Simulation summary

zinc-blende AlAs [#216], hydrogen dopant on an arsenic site, defect charge +2, H relaxes away from the ideal site
functional: r²SCAN
hydrogen–aluminum separation (2 closest Al atoms neighbouring H or its initial position): 1.92 Å
H–Al stretching force constant for the 2 nearest Al atoms among the neighbors of H and of its initial site: 0.2 eV/Å²
d(H–Al) for the 3rd–4th closest Al atoms among the neighbours of H and of its original site: 3.67 Å
H–Al bond-stretching force constant (3rd to 4th closest Al atoms among the neighbours of H and of its original site): -0.2 eV/Å²